With RPBE//r²SCAN+rVV10, we obtain for the reaction Ti(NMe2)4 → Ti(NMe2)3* + NMe2* (dissociative adsorption) on unpassivated Si(100) p(2×2) surface with buckled dimers (slab model with a 1.18 nm² lateral cell) (remark: not checked against measurements) an adsorption energy before reaction (negative if bound) of -0.75 eV, a reaction energy (from the separated reactants to the product) of -1.01 eV and a reaction energy (from the separated reactants to the product, at the best site found) of -1.13 eV.